First-principles data

Ta(CH$_{3}$)$_{2}$Cl$_{2}$* → Ta(CH$_{3}$)$_{2}$Cl* + Cl* on the N-terminated ε-TaN(10$\bar{1}$1) surface; rev-vdW-DF2; Ta-Cl distance in the transition state (breaking bond) 3.12 Å; magnitude of the transition state's imaginary frequency (rigid slab) 25 cm-1; net Bader charge on the adsorbate in the transition state -0.39 e; zero-point correction to the forward barrier -0.06 eV
conversion of adsorbed Ta(CH$_{3}$)$_{3}$Cl$_{2}$ and adsorbed AlH(CH$_{3}$)$_{2}$ into adsorbed Ta(CH$_{3}$)$_{3}$Cl and adsorbed AlH(CH$_{3}$)$_{2}$Cl on Al-terminated Al$_{3}$Ta(110); rev-vdW-DF2 (remark: DFT didn't follow the whole path); Ta-Cl distance in the transition state (breaking bond) 2.31 Å; Cl-Al distance in the transition state (forming bond) 3.99 Å; magnitude of the transition state's imaginary frequency (rigid slab) 64 cm-1; net Bader charge on the adsorbate in the transition state -0.93 e; zero-point correction to the forward barrier -0.02 eV